Relaxed structures from a DFT study of these cases:
- Ge on Zn's site with added H near the interface of amorphous HfO2 on amorphous InGaZn4O7
- Ge on Zn's site near the interface of amorphous HfO2 on amorphous InGaZn4O7

They can include metastable forms and reference structures, such as a clean host or a free molecule. Learned potentials proposed many of the starting structures, and made any amorphous part.

A periodic cell (Ga11GeHf40In11O157Zn43, charge +1, net moment 1 μB), relaxed in r2SCAN:
263
Lattice="11 0 0 0 11 0 0 0 26.5684" pbc="T T T"
O 4.366 8.592 0.132
O 10.893 7.132 0.559
O 2.918 6.471 0.662
In 1.532 2.506 0.857
O 9.697 9.519 0.864
O 6.722 8.979 0.957
Zn 7.299 7.122 1.142
Zn 0.163 10.789 1.068
O 6.145 5.555 1.309
Zn 5.859 1.805 1.494
O 1.298 4.465 1.485
Zn 2.863 8.362 1.515
O 1.851 9.955 1.514
O 5.152 10.988 1.527
In 7.964 10.513 1.609
O 10.875 1.59 1.981
Zn 4.403 5.998 2.008
Zn 3.314 0.048 2.191
O 7.79 1.467 2.248
Zn 10.147 7.946 2.208
O 2.636 1.851 2.495
O 5.357 3.272 2.597
O 8.885 4.134 2.624
Zn 5.516 9.149 2.603
Ga 9.298 2.371 2.728
Zn 6.908 4.362 2.702
O 8.399 7.262 2.772
O 4.229 7.779 2.896
Zn 1.444 5.161 3.251
O 3.429 5.405 3.627
O 0.096 6.518 3.614
O 7.052 9.98 3.606
Zn 0.961 1.835 3.726
In 3.723 3.213 3.804
O 10.247 9.172 3.911
O 4.019 10.516 4.005
In 9.032 5.701 4.099
O 1.694 3.52 4.443
Zn 5.79 0.225 4.457
O 9.936 1.857 4.464
Zn 8.195 8.689 4.476
O 7.093 4.844 4.623
O 2.181 8.32 4.576
Ga 3.601 6.996 4.671
Zn 10.118 10.932 4.73
Ga 0.387 7.942 4.764
O 1.282 0.282 5.086
O 5.015 2.021 5.056
Ga 2.736 10 5.154
Zn 6.367 3.329 5.496
O 8.271 7.178 5.642
O 5.061 7.38 5.728
O 10.06 4.931 5.81
Zn 1.057 4.672 5.948
Zn 9.539 3.048 6.067
Zn 6.511 6.105 6.096
O 8.909 10.366 6.142
O 2.426 6.067 6.287
O 6.004 10.826 6.452
O 0.091 7.887 6.571
Ga 1.177 1.293 6.66
O 7.769 2.38 6.747
Zn 4.657 1.299 6.813
Zn 5.352 8.955 6.813
O 0.425 2.929 6.879
O 5.305 4.452 6.855
O 3.277 9.481 6.878
Ga 7.703 0.474 6.976
In 9.447 6.519 7.288
Zn 10.205 9.499 7.391
O 2.831 1.14 7.478
Zn 2.025 7.677 7.496
Zn 3.73 5.273 7.599
O 0.155 0.203 7.742
O 7.595 5.519 7.904
In 6.57 3.642 8.418
O 6.327 8.331 8.433
Ga 2.659 10.429 8.475
O 5.206 2.012 8.554
O 10.574 5.374 8.65
Zn 0.558 3.714 8.681
O 7.722 0.212 8.808
O 9.42 8.292 8.765
O 2.489 4.155 8.932
O 3.466 6.917 8.896
O 1.485 9.03 8.855
Zn 3.31 2.402 9.209
Zn 5.837 0.476 9.525
Ga 0.228 0.762 9.502
O 4.254 10.288 9.517
In 6.683 6.426 9.562
Zn 4.608 8.366 9.586
O 10.639 2.44 9.823
In 7.761 9.271 9.848
O 2.04 0.676 9.939
O 5.343 4.854 9.9
In 10.988 8.716 10.321
O 7.329 3.023 10.445
In 2.643 5.738 10.423
Ga 10.219 5.719 10.382
O 10.086 10.711 10.419
Zn 8.23 1.281 10.527
O 8.401 6.018 10.843
O 0.678 6.766 10.874
O 6.062 7.922 10.936
O 3.987 2.163 11.106
O 6.82 10.891 11.184
Zn 5.484 3.469 11.277
In 3.506 0.083 11.446
O 9.006 8.713 11.532
Zn 8.357 4.164 11.627
O 10.351 4.41 11.702
Zn 10.713 2.499 11.766
O 1.304 9.463 11.903
O 2.139 4.544 12.099
O 3.931 9.146 12.053
Zn 2.56 2.681 12.289
O 3.572 6.782 12.271
Zn 9.404 10.481 12.272
O 9.092 1.467 12.404
Zn 8.337 7.218 12.497
Ga 5.178 7.797 12.585
Ge 2.416 8.322 12.696
O 0.994 1.641 12.948
Zn 0.501 5.41 13.008
Zn 6.39 10.97 13.08
O 5.157 3.984 13.175
O 4.424 0.488 13.402
Zn 3.502 5.069 13.438
O 6.614 6.97 13.429
O 8.27 4.096 13.58
O 1.411 7.129 13.675
Zn 1.01 10.734 13.663
O 9.652 6.579 13.842
O 6.729 1.731 14.013
Ga 8.469 2.288 14.001
Zn 6.543 5.017 13.971
O 10.21 9.931 13.967
O 2.945 2.816 14.281
Zn 10.746 8.078 14.338
O 2.387 9.328 14.267
O 7.214 9.654 14.299
O 0.009 4.174 14.61
Hf 4.886 2.268 14.66
O 4.635 8.172 14.661
Zn 4.124 10.176 14.916
Hf 1.082 2.483 14.983
O 3.056 5.6 15.221
O 9.655 1.635 15.308
Hf 9.348 5.175 15.303
O 1.292 0.549 15.509
Hf 6.629 7.853 15.47
Hf 8.823 10.293 15.468
O 7.342 5.875 15.568
Hf 2.604 7.558 15.585
O 5.059 3.819 16.034
O 4.736 0.807 16.09
O 0.706 7.967 16.134
O 8.566 8.347 16.107
O 8.191 3.727 16.213
O 7.605 0.569 16.485
O 1.814 3.244 16.745
O 10.289 9.996 16.821
O 3.075 9.2 16.867
O 5.943 9.259 16.922
Hf 3.328 4.661 16.995
O 5.627 6.746 16.993
O 9.798 6.024 17.059
Hf 1.354 10.346 17.125
Hf 8.738 2.114 17.314
Hf 6.614 4.815 17.337
O 3.046 6.672 17.52
Hf 5.88 0.211 17.64
Hf 10.2 7.965 17.55
Hf 4.59 8.11 18.036
O 10.209 3.571 18.121
O 1.939 0.825 18.227
O 10.221 1.074 18.347
O 7.23 3.009 18.356
O 4.796 4.515 18.446
Hf 0.871 2.449 18.583
O 7.668 5.913 18.737
O 0.603 9.188 18.737
O 7.536 0.464 18.945
O 8.825 8.698 18.937
O 4.739 10.035 18.924
O 2.232 4.086 19.123
O 5.113 1.639 19.192
Hf 9.503 5.17 19.214
O 0.144 6.616 19.189
Hf 9.308 10.673 19.61
O 5.545 7.535 19.772
Hf 4.173 3.412 20.048
Hf 7.16 2.107 20.337
Hf 1.577 5.651 20.343
Hf 7.611 7.748 20.273
O 8.584 3.707 20.433
Hf 4.349 0.132 20.529
O 0.554 2.168 20.56
O 2.642 7.498 20.616
Hf 1.17 8.952 20.606
O 2.403 10.497 20.656
O 8.925 1.194 20.872
O 10.803 4.727 20.882
O 8.879 6.467 20.983
O 3.292 1.86 21.08
O 5.843 3.539 21.102
O 10.815 10.44 21.06
O 8.272 9.586 21.25
O 3.413 4.943 21.285
O 6.126 0.613 21.424
Hf 9.897 2.813 21.668
Hf 4.63 7.438 21.663
O 4.672 9.518 21.819
Hf 1.564 0.951 21.882
O 10.937 7.948 22.045
O 6.649 8.038 22.14
O 1.311 5.867 22.434
O 5.681 5.932 22.584
Hf 10.032 5.985 22.611
O 7.782 2.599 22.675
Hf 6.532 10.088 22.695
O 1.601 3.105 22.924
O 1.539 9.651 22.946
Hf 9.86 9.889 22.87
O 10.801 1.169 23.012
Hf 6.465 4.129 23.017
Hf 2.823 4.55 23.226
O 10.193 3.996 23.31
O 3.525 7.353 23.364
O 8.157 5.511 23.481
Hf 1.482 7.661 23.525
O 8.246 10.904 23.548
O 4.56 3.488 23.648
O 2.52 0.89 23.701
O 8.837 8.226 23.724
Hf 7.027 7.142 24.1
O 5.69 0.634 24.213
O 10.875 6.731 24.524
O 6.031 8.948 24.486
Hf 0.399 2.492 24.586
Hf 7.679 1.497 24.687
O 10.738 9.69 24.737
Hf 4.064 1.853 24.878
O 2.368 5.706 24.855
O 7.126 3.582 25.005
Zn 9.045 4.151 25.015
Hf 1.831 10.433 24.951
O 9.461 2.091 25.184
O 5.545 6.101 25.21
O 2.104 8.433 25.3
O 2.338 2.943 25.502
Hf 3.859 7.149 25.489
Hf 9.791 8.138 25.687
O 3.623 0.024 25.803
O 10.9 4.131 25.805
O 8.106 7.081 25.903
O 0.821 0.887 26.006
Hf 5.519 10.168 26.128
O 7.268 0.339 26.293
Zn 5.864 4.4 26.312
O 5.071 2.594 26.409
Hf 1.045 5.656 26.467

A periodic cell (Ga11GeHHf40In11O157Zn43, charge +3), relaxed in r2SCAN:
264
Lattice="11 0 0 0 11 0 0 0 26.5684" pbc="T T T"
O 4.38 8.6 0.145
O 10.905 7.146 0.571
O 2.918 6.501 0.66
In 1.536 2.525 0.827
O 9.703 9.534 0.88
O 6.73 8.992 0.977
Zn 7.287 7.129 1.125
Zn 0.174 10.802 1.052
O 6.134 5.559 1.322
Zn 5.875 1.803 1.475
O 1.333 4.476 1.471
Zn 2.838 8.382 1.469
O 5.149 10.992 1.54
O 1.83 9.963 1.601
In 7.967 10.529 1.602
O 10.885 1.604 1.982
Zn 4.391 6.044 1.981
Zn 3.317 0.061 2.187
Zn 10.142 7.965 2.194
O 7.799 1.465 2.268
O 2.633 1.865 2.477
O 8.896 4.14 2.612
Zn 5.499 9.184 2.583
Ga 9.309 2.377 2.707
O 5.414 3.227 2.663
Zn 6.922 4.37 2.682
O 8.392 7.271 2.773
O 4.216 7.811 2.902
Zn 1.439 5.178 3.227
O 3.425 5.429 3.615
O 0.087 6.522 3.611
Zn 0.966 1.839 3.715
In 3.705 3.241 3.739
O 7.022 9.999 3.653
O 10.218 9.18 3.93
O 4.009 10.527 4.03
In 9.033 5.699 4.077
O 1.695 3.529 4.43
Zn 8.15 8.64 4.411
Zn 5.763 0.216 4.508
O 9.926 1.855 4.46
O 7.104 4.827 4.623
Ga 3.601 7.036 4.619
O 2.155 8.322 4.622
Zn 10.074 10.939 4.705
Ga 0.358 7.942 4.76
O 1.297 0.319 5.12
O 4.958 2.016 5.055
Ga 2.708 10.01 5.15
Zn 6.319 3.328 5.449
O 8.23 7.17 5.631
O 10.044 4.929 5.792
O 5.015 7.368 5.754
Zn 1.036 4.666 5.922
Zn 9.525 3.057 6.029
Zn 6.489 6.1 6.055
O 8.907 10.409 6.172
O 2.379 6.051 6.306
O 0.022 7.855 6.558
O 5.966 10.877 6.607
Ga 1.137 1.282 6.703
Zn 4.437 1.412 6.752
O 7.764 2.405 6.759
O 5.285 4.454 6.822
Zn 5.278 8.929 6.837
O 0.398 2.918 6.863
O 3.263 9.56 6.883
Ga 7.746 0.526 6.992
In 9.401 6.49 7.268
Zn 10.155 9.453 7.383
Zn 1.937 7.594 7.491
Zn 3.743 5.326 7.575
O 0.132 0.149 7.749
O 2.726 1.168 7.698
O 7.545 5.538 7.909
In 6.559 3.663 8.392
O 5.199 2.04 8.46
O 6.262 8.385 8.479
Ga 2.563 10.346 8.51
Zn 0.598 3.728 8.641
O 10.503 5.314 8.619
Zn 5.733 0.195 8.754
O 9.328 8.257 8.753
O 1.399 8.927 8.812
O 7.668 0.217 8.87
O 2.501 4.2 8.895
O 3.441 6.921 8.911
Zn 3.435 2.553 9.185
O 4.225 10.272 9.435
Ga 0.08 0.716 9.489
In 6.659 6.442 9.574
Zn 4.539 8.33 9.696
O 10.842 2.439 9.847
O 5.295 4.867 9.847
In 7.712 9.274 9.909
O 1.839 0.293 10.15
In 10.876 8.607 10.286
Ga 10.172 5.624 10.36
In 2.619 5.733 10.43
O 9.978 10.625 10.383
O 7.252 3.076 10.452
Zn 7.812 1.259 10.708
O 8.372 5.996 10.832
O 0.626 6.685 10.83
H 1.662 10.57 10.821
O 6.059 7.912 10.975
O 3.95 2.154 11.055
Zn 5.427 3.554 11.281
O 6.537 10.871 11.324
In 4.365 0.119 11.432
O 8.935 8.701 11.556
Zn 8.31 4.162 11.668
O 10.307 4.36 11.703
Zn 10.636 2.45 11.774
O 1.174 9.367 11.833
O 3.895 9.139 11.908
O 2.143 4.48 12.057
O 3.556 6.783 12.237
Zn 2.5 2.567 12.265
Zn 9.472 10.464 12.282
O 8.991 1.429 12.394
Zn 8.318 7.18 12.518
Ga 5.153 7.795 12.645
Ge 2.39 8.339 12.616
O 0.927 1.617 12.964
Zn 0.492 5.383 12.983
O 5.148 3.988 13.164
Zn 6.535 10.978 13.343
Zn 3.457 5.026 13.423
O 6.61 6.928 13.443
O 4.538 0.464 13.505
O 8.27 4.099 13.595
O 1.416 7.119 13.605
Zn 1.05 10.747 13.703
O 9.656 6.562 13.829
Zn 6.533 4.997 14.02
O 10.257 9.924 13.97
O 6.755 1.789 14.088
Ga 8.503 2.311 14.066
O 2.941 2.781 14.243
O 2.399 9.325 14.175
Zn 10.762 8.053 14.306
O 7.35 9.59 14.329
O 0.024 4.182 14.593
O 4.695 8.215 14.578
Hf 4.883 2.3 14.703
Hf 1.073 2.483 14.999
Zn 4.099 10.175 14.997
O 3.067 5.605 15.198
O 9.742 1.643 15.309
Hf 9.373 5.181 15.327
O 1.365 0.551 15.528
Hf 2.599 7.556 15.53
Hf 6.688 7.849 15.482
Hf 8.924 10.264 15.525
O 7.379 5.869 15.593
O 5.073 3.868 16.024
O 4.754 0.86 16.138
O 0.717 7.86 16.084
O 8.226 3.698 16.195
O 8.622 8.329 16.159
O 7.668 0.551 16.476
O 1.827 3.271 16.735
O 3.121 9.236 16.759
O 10.405 9.957 16.832
O 5.958 9.273 16.893
Hf 3.333 4.7 17.004
O 5.646 6.763 16.98
O 9.82 5.999 17.093
Hf 1.43 10.389 17.173
Hf 8.762 2.116 17.347
Hf 6.635 4.824 17.356
O 3.062 6.717 17.483
Hf 5.916 0.223 17.643
Hf 10.29 7.932 17.584
Hf 4.612 8.122 18.019
O 10.212 3.559 18.15
O 2.008 0.87 18.262
O 10.267 1.048 18.335
O 7.257 3.041 18.364
O 4.807 4.535 18.442
Hf 0.896 2.471 18.596
O 7.677 5.934 18.749
O 0.766 9.118 18.71
O 7.569 0.511 18.93
O 4.742 10.055 18.896
O 8.906 8.703 18.958
O 2.248 4.11 19.119
O 5.151 1.654 19.201
Hf 9.509 5.174 19.237
O 0.161 6.605 19.206
Hf 9.315 10.69 19.63
O 5.56 7.56 19.76
Hf 4.187 3.42 20.051
Hf 7.636 7.76 20.266
Hf 7.169 2.125 20.356
Hf 1.589 5.644 20.38
Hf 4.366 0.144 20.521
O 8.59 3.719 20.458
O 0.561 2.173 20.559
O 2.66 7.48 20.647
Hf 1.206 8.95 20.619
O 2.427 10.5 20.671
O 8.939 1.208 20.885
O 10.808 4.731 20.905
O 8.889 6.474 20.996
O 10.829 10.427 21.04
O 3.307 1.868 21.07
O 5.854 3.557 21.109
O 8.273 9.604 21.246
O 3.41 4.913 21.314
O 6.141 0.621 21.427
Hf 9.915 2.824 21.678
Hf 4.65 7.447 21.664
O 4.697 9.524 21.803
Hf 1.582 0.962 21.883
O 10.963 7.932 22.051
O 6.672 8.04 22.139
O 1.322 5.85 22.466
O 5.693 5.943 22.599
Hf 10.035 5.997 22.631
O 7.782 2.595 22.689
Hf 6.547 10.09 22.688
O 1.582 3.078 22.902
O 1.525 9.653 22.948
Hf 9.885 9.889 22.871
O 10.812 1.149 23.019
Hf 6.469 4.134 23.028
O 10.197 3.993 23.332
Hf 2.812 4.511 23.251
O 3.552 7.399 23.372
O 8.166 5.505 23.503
Hf 1.506 7.654 23.53
O 8.26 10.889 23.561
O 2.565 0.879 23.686
O 4.571 3.483 23.656
O 8.872 8.204 23.713
Hf 7.041 7.146 24.095
O 5.695 0.635 24.23
O 6.039 8.95 24.491
Hf 0.384 2.5 24.581
O 10.901 6.73 24.55
Hf 7.692 1.496 24.677
O 10.738 9.709 24.752
Hf 4.075 1.851 24.883
O 2.394 5.727 24.856
Hf 1.835 10.442 24.931
O 7.123 3.574 25.02
Zn 9.041 4.154 25.035
O 9.465 2.089 25.204
O 5.563 6.109 25.223
O 2.112 8.452 25.309
O 2.336 2.969 25.454
Hf 3.882 7.167 25.477
Hf 9.807 8.144 25.685
O 3.621 0.029 25.821
O 10.904 4.134 25.825
O 8.114 7.104 25.909
O 0.843 0.9 26.012
Hf 5.521 10.178 26.117
O 7.252 0.366 26.311
Zn 5.854 4.406 26.304
O 5.034 2.618 26.442
Hf 1.051 5.674 26.45

A periodic cell (Ga11GeHHf40In11O157Zn43, charge +3), relaxed in r2SCAN:
264
Lattice="11 0 0 0 11 0 0 0 26.5684" pbc="T T T"
O 4.395 8.601 0.14
O 10.916 7.143 0.577
O 2.944 6.474 0.656
In 1.518 2.529 0.84
O 6.75 8.973 0.938
O 9.7 9.522 0.871
Zn 0.166 10.794 1.038
Zn 7.297 7.11 1.123
O 6.146 5.547 1.312
Zn 5.867 1.811 1.491
O 1.324 4.477 1.492
Zn 2.86 8.36 1.482
O 1.857 9.958 1.474
O 5.179 10.987 1.522
In 7.965 10.514 1.608
O 10.85 1.592 1.971
Zn 4.388 5.957 1.99
Zn 3.325 0.055 2.121
Zn 10.114 7.931 2.2
O 7.767 1.453 2.277
O 2.623 1.842 2.466
Zn 5.513 9.133 2.548
O 5.324 3.273 2.591
O 8.855 4.117 2.632
Ga 9.278 2.359 2.732
Zn 6.882 4.347 2.701
O 8.373 7.243 2.781
O 4.237 7.758 2.876
Zn 1.421 5.133 3.268
O 3.403 5.385 3.627
O 0.049 6.457 3.63
O 7.027 9.955 3.6
Zn 0.945 1.796 3.673
In 3.692 3.187 3.788
O 10.202 9.134 3.918
O 3.988 10.496 3.952
In 8.993 5.674 4.099
Zn 5.754 0.194 4.426
O 9.892 1.826 4.475
O 1.668 3.465 4.457
O 2.138 8.268 4.516
Zn 8.145 8.641 4.457
O 7.055 4.809 4.64
Ga 3.603 7.006 4.59
Ga 0.347 7.895 4.747
Zn 10.039 10.9 4.712
O 1.221 0.234 4.999
O 4.994 1.988 5.035
Ga 2.682 9.968 5.056
Zn 6.327 3.293 5.482
O 8.204 7.143 5.654
O 5.001 7.314 5.742
O 9.98 4.882 5.822
Zn 0.974 4.625 5.942
Zn 9.462 3.003 6.067
Zn 6.462 6.058 6.102
O 8.812 10.333 6.123
O 2.323 5.997 6.308
O 5.941 10.792 6.444
Ga 1.113 1.284 6.545
O 0.024 7.835 6.547
Zn 5.328 8.923 6.749
Zn 4.633 1.286 6.796
O 7.694 2.341 6.782
O 3.223 9.405 6.768
O 0.357 2.892 6.889
O 5.234 4.375 6.871
Ga 7.628 0.43 6.994
O 2.782 1.083 7.305
In 9.373 6.468 7.284
Zn 10.12 9.439 7.318
Zn 1.948 7.615 7.446
Zn 3.652 5.225 7.549
O 0.057 0.173 7.599
O 7.508 5.471 7.937
Ga 2.571 10.4 8.26
In 6.481 3.593 8.435
O 6.293 8.28 8.393
O 5.106 1.95 8.596
O 10.505 5.338 8.642
Zn 0.483 3.677 8.688
O 9.36 8.26 8.733
O 7.632 0.181 8.832
O 1.425 9.023 8.764
O 3.406 6.866 8.858
O 2.415 4.095 8.968
Zn 3.238 2.359 9.218
Ga 0.05 0.77 9.332
O 4.109 10.215 9.417
Zn 4.568 8.313 9.454
Zn 5.711 0.43 9.629
In 6.619 6.372 9.604
O 1.889 0.772 9.681
O 10.467 2.413 9.796
In 7.709 9.239 9.829
O 5.25 4.805 9.948
In 10.956 8.677 10.247
In 2.62 5.72 10.407
Ga 10.177 5.683 10.377
O 10.103 10.658 10.38
O 7.248 3.001 10.461
Zn 8.147 1.263 10.551
O 0.634 6.747 10.834
O 8.36 5.98 10.854
O 5.98 7.944 10.889
O 3.927 1.889 11.191
In 3.05 10.897 11.153
O 6.771 10.869 11.211
Zn 5.414 3.384 11.305
O 8.985 8.696 11.491
Zn 8.348 4.114 11.623
Zn 10.703 2.431 11.746
O 10.365 4.365 11.681
O 1.456 9.469 11.733
O 2.198 4.55 12.109
O 3.556 6.929 12.183
Zn 9.43 10.46 12.239
Zn 2.604 2.675 12.347
O 4.002 9.384 12.261
O 9.06 1.438 12.405
Zn 8.347 7.213 12.499
Ga 5.185 7.876 12.586
Ge 2.448 8.371 12.741
O 1.009 1.606 12.946
Zn 0.492 5.404 12.99
Zn 6.487 10.989 13.128
O 5.114 4.012 13.155
H 4.197 10.571 13.255
Zn 3.517 5.168 13.435
O 6.603 6.985 13.395
O 8.267 4.095 13.563
O 1.411 7.139 13.607
O 9.643 6.57 13.828
O 4.581 0.24 13.877
Zn 6.536 5.016 13.947
O 10.245 9.901 13.918
Zn 1 10.782 13.862
O 6.71 1.778 13.999
Ga 8.473 2.297 14.037
O 7.29 9.606 14.249
O 2.981 2.736 14.305
Zn 10.76 8.048 14.339
O 2.312 9.34 14.297
O 0.015 4.204 14.595
O 4.58 8.069 14.657
Hf 4.916 2.342 14.784
Hf 1.083 2.526 15.004
O 3.003 5.604 15.219
O 9.722 1.652 15.287
Hf 9.337 5.175 15.309
Hf 6.621 7.85 15.432
O 7.328 5.864 15.545
Zn 4.224 10.092 15.452
Hf 8.854 10.25 15.453
O 1.306 0.625 15.626
Hf 2.555 7.563 15.599
O 5.093 3.955 16.004
O 0.649 7.716 16.118
O 8.523 8.341 16.141
O 8.216 3.679 16.182
O 4.795 1.094 16.343
O 7.67 0.555 16.445
O 1.82 3.31 16.736
O 5.775 9.387 16.736
O 10.377 9.89 16.712
O 2.983 9.273 16.905
Hf 3.345 4.708 17.015
O 9.718 5.982 17.105
O 5.744 6.849 17.065
Hf 8.813 2.098 17.339
Hf 1.305 10.505 17.294
Hf 6.667 4.842 17.371
O 3.115 6.724 17.51
Hf 10.201 7.937 17.56
Hf 5.985 0.305 17.704
Hf 4.62 8.145 18.056
O 10.426 0.974 18.237
O 10.21 3.524 18.175
O 2.107 0.944 18.313
O 7.311 3.064 18.365
O 4.847 4.527 18.432
Hf 0.948 2.512 18.603
O 7.671 5.939 18.806
O 0.508 9.262 18.821
O 7.713 0.58 18.886
O 8.795 8.742 18.898
O 4.876 10.063 18.936
O 2.293 4.148 19.097
O 5.236 1.667 19.244
Hf 9.517 5.18 19.245
O 0.176 6.623 19.161
Hf 9.424 10.657 19.636
O 5.565 7.569 19.774
Hf 4.236 3.439 20.064
Hf 1.618 5.685 20.348
Hf 7.649 7.762 20.268
Hf 7.235 2.142 20.367
Hf 4.417 0.154 20.544
O 8.62 3.753 20.489
O 0.619 2.204 20.562
O 2.689 7.523 20.589
O 2.467 10.518 20.649
Hf 1.23 8.979 20.665
O 9.028 1.233 20.836
O 10.854 4.745 20.883
O 8.951 6.508 20.978
O 3.364 1.883 21.089
O 5.899 3.578 21.106
O 10.898 10.493 21.11
O 8.373 9.603 21.243
O 3.452 4.96 21.281
O 6.218 0.608 21.412
Hf 9.969 2.841 21.682
Hf 4.676 7.469 21.676
O 4.713 9.549 21.836
Hf 1.62 0.978 21.885
O 10.982 7.973 22.067
O 6.7 8.072 22.13
O 1.355 5.892 22.433
O 5.729 5.963 22.587
Hf 10.073 6.004 22.621
O 7.814 2.597 22.671
Hf 6.575 10.108 22.718
O 1.648 3.125 22.917
O 1.623 9.645 22.947
Hf 9.9 9.911 22.888
O 10.85 1.2 23.014
Hf 6.518 4.154 23.019
Hf 2.869 4.572 23.228
O 10.242 4.02 23.327
O 3.561 7.359 23.366
O 8.199 5.529 23.465
O 4.608 3.51 23.649
Hf 1.519 7.667 23.554
O 8.29 10.922 23.558
O 2.551 0.908 23.709
O 8.87 8.248 23.738
Hf 7.068 7.152 24.098
O 5.726 0.63 24.203
O 10.904 6.734 24.543
O 6.051 8.944 24.487
Hf 0.448 2.505 24.581
Hf 7.717 1.518 24.695
O 10.794 9.689 24.743
Hf 4.1 1.873 24.872
O 2.397 5.726 24.855
O 7.181 3.604 25.003
Zn 9.096 4.16 25.034
Hf 1.877 10.441 24.962
O 9.504 2.098 25.181
O 5.586 6.107 25.209
O 2.147 8.441 25.32
O 2.384 2.957 25.502
Hf 3.903 7.158 25.488
Hf 9.817 8.147 25.695
O 3.662 0.043 25.808
O 10.945 4.126 25.828
O 8.142 7.071 25.904
O 0.854 0.901 26.009
Hf 5.552 10.177 26.113
O 7.295 0.347 26.293
Zn 5.901 4.408 26.297
O 5.131 2.595 26.395
Hf 1.073 5.673 26.469
